Computed values

Formula & Symmetry & System & Functional & Remark & Result \\
\hline
surface reaction RuO(Me-amd)(ads) → Ru(Me-amd)(ads) + O(ads) on Ru(10-11) & - & Me-amd: N,N'-dimethylacetamidinate & rev-vdW-DF2 & this method puts whole depositions too far uphill & reaction energy with each species adsorbed separately 0.04 eV \\
SiIN(CH3)2_ads → SiN(CH3)2_ads + I_ads on silicon-terminated TiSi2(111) with the C54 structure & - & - & harmonic transition-state theory on RPBE//rev-vdW-DF2 & - & log10 of the forward rate constant in s⁻¹ at 200 °C 11.2; log10 of the forward rate constant in s⁻¹ at 300 °C 11.6; log10 of the forward rate constant in s⁻¹ at 400 °C 12.0; log10(k_rev/s⁻¹) at 300 °C, per site at unit coverages 10.8 \\
clean (100) surface of TiN & - & tricarbonyl(1,3-cyclohexadiene)ruthenium adsorbed on a full inhibitor layer of butanethiol (bound by BuSH → C4H9S* + ½ H2; 5.6 per nm²), slab cell with a surface area of 1.78 nm² & rev-vdW-DF2//r2SCAN+rVV10 & not checked against measurements; its electronic state is in doubt; the reference layer relaxed to a lower form & adsorption energy for molecular (undissociated) adsorption, negative if favorable -0.36 eV \\
monoclinic indium gallium zinc oxide & No. 10 & defect pair of Hf replacing In and an O vacancy defect, ordered cation arrangement, In site coordinated by 6 O (mean bond 2.19 Å), O site coordinated by 1 Ga + 3 In (mean bond 2.15 Å), magnetization 1 μB in the +2 charge state and 0 μB in the +1 charge state, metastable geometry in the +1 charge state & hybrid DFT (HSE06) & one charge is never the lowest (negative U); the pair isn't bound at some charges & ΔQ (+2/+1) 4.37 amu^½ Å; ΔR_max between charge states +2 and +1 0.25 Å \\
NiCl2(s) & R-3m & etch reaction NiCl2(s) + 2 CH4(g) → Ni(CH3)2(g) + 2 HCl(g) & HSE06-D3(BJ)//r2SCAN+rVV10 & only r2SCAN+rVV10 has a lab check's verdict; another spin state is close in energy & energy of the overall reaction per atom removed 6.40 eV \\
rubidium–bismuth neutral-atom pair in isolation & - & lowest-energy electronic solution found, vs. two non-interacting atoms & scalar-relativistic Hartree-Fock & not checked against measurements; lacks spin-orbit coupling, which matters here & interaction potential at an internuclear distance of 1.8 Å 17.99 eV; interaction potential at an internuclear distance of 2 Å 9.953 eV; interaction potential at an internuclear distance of 2.2 Å 5.861 eV; interaction potential at an internuclear distance of 2.4 Å 3.592 eV; interaction potential at an internuclear distance of 2.6 Å 1.928 eV; interaction potential at an internuclear distance of 2.8 Å 0.995 eV \\
MoCl5/hydroxylated anatase TiO2(001), terminal OH density 4.7 nm⁻² & - & intact molecule, surface coverage 0.78 nm^-2 & rev-vdW-DF2//r2SCAN+rVV10 & not checked against measurements; the real surface's reconstruction is left out & adsorption energy (negative if bound) -1.12 eV \\
a-InGaO (In:Ga = 1:1) & - & In atom (bonded to 5 O at 2.06 to 2.22 Å), pristine structure from quench run 1 & r2SCAN with semicore states & such values missed their lab check, which had only other elements; a learned potential made the glass & indium-115 quadrupolar coupling C_Q 87 MHz \\
Sn on S's site in free-standing monolayer 1T-HfS2 & - & - & r2SCAN+rVV10 & a shallow level, mostly set by the cell's size; depends on the cell's size; such values missed their lab check & (2+/+) level relative to the valence band maximum 1.04 eV; (2+/+) level's depth below the conduction band minimum 0.58 eV; (+2/+1) charge transition level relative to the vacuum level -5.67 eV \\
single Zr adatom on a free-standing h-BN monolayer containing a divacancy & - & - & RPBE on r2SCAN+rVV10 geometries & not checked against measurements; an electronic state is unsure; leaving the opening costs more & penetration barrier through the sheet from the landing site 1.51 eV \\
amorphous SiO2 with 4.1 OH per nm² & - & etch step (*O)2SiF2 + PF3(g) → (*O)SiF3 + *OPF2 (PF3 breaking the Si-O back bond; once the site has reacted with 1 HF), at the Si that starts bonded to F at 1.57, F at 1.58, O at 1.60 and O at 1.61 Å, whose 1.61 Å bond breaks, 1.45 nm² cell & r2SCAN+rVV10 & this method missed its lab check on barriers; one patch of a glass that a learned potential made; one site of one small amorphous model; the surface is metastable, as it has a lower form & forward barrier from the adsorbed state 1.96 eV; relative TS energy (separated reactants = 0) 1.41 eV; reverse barrier 1.71 eV; overall energy barrier (largest rise from any state to a later one) 1.96 eV \\
Si-terminated C40 TaSi2(10-11) with a flat, clean surface & - & cut with its top layer 0.50 Å above the next (Si/Ta) layer, primitive surface cell & DFT (r2SCAN) & - & first interlayer spacing relaxation (negative if contracted) 11.6 % \\